DFT results

Calculations on Ba2La2NbAs5 (space group P-1) with r²SCAN yield a density of 5.65 g cm⁻³, a formation energy with respect to competing phases of 176 meV/atom and an atomization energy per atom of 4.51 eV atom⁻¹.
With r2SCAN+U, we obtain for Fe₂GaVO₆ (space group R3, #146) a density of 5.41 g cm⁻³ and a formation energy with respect to competing phases of 31 meV/atom.
With r²SCAN, we obtain for D019 Mg₃Sn a density of 3.59 g cm⁻³, an atomization energy per atom of 2.21 eV atom⁻¹ and a D(E_F) of 0.449 per eV per atom.
With r²SCAN, we obtain for Ga₂Sn₂O₅ (space group Pbcn, #60) a density of 5.90 g cm⁻³, a formation energy with respect to competing phases of 37 meV/atom and an atomization energy per atom of 4.68 eV atom⁻¹.